Computed values

Compound  Symmetry  Case  Theory  Mean density of states in a window of roughly ±0.2 eV centred on EF [states/eV per atom]  Fermi velocity averaged over the Fermi surface [10⁵ m/s]
PbTaSe₂  P6̄m2  2 GPa  DFT-r2SCAN  0.396  5.341